{"compound": "Si(110), with one H on each top Si atom", "system": "etch step (*Si)SiH3 + *Si-H → *Si-*Si + SiH4(g) (SiH4 leaving, with a neighbour's H; once the site has reacted with 2 H2), 1.25 nm² cell", "method": "r2SCAN+rVV10", "remark": "the saddle covers only part of the step; so low a frequency is only rough", "lower limit for the imaginary reaction-coordinate frequency of the activated complex [cm⁻¹]": 48}